Simulation summary

Compound & System & Method & Remark & Result \\
\hline
a-InGaO (In:Ga = 2:1) & O atom (bonded to 2 In and 1 Ga; 3.71 Å from the defect) at an O vacancy (charge 0; the missing O was bonded to 2 In and 1 Ga; nearest metals In at 1.9 Å, In at 2.1 Å, Ga at 2.2 Å, In at 3.6 Å and In at 3.6 Å) & r²SCAN & such values missed their lab check; a learned potential made the glass; it may ionize in a larger cell & ¹⁷O QCC (C_Q) 4.23 MHz; EFG asymmetry parameter η 0.42 \\
amorphous phase of In-Ga-Zn-O with 1:1:2 cation stoichiometry & O atom (bonded to 4 Zn at 1.90 to 2.02 Å), defect-free, quenched sample 8 & LAK on r²SCAN geometries & such values missed their lab check; a learned potential made the glass & ¹⁷O QCC (C_Q) 3.07 MHz \\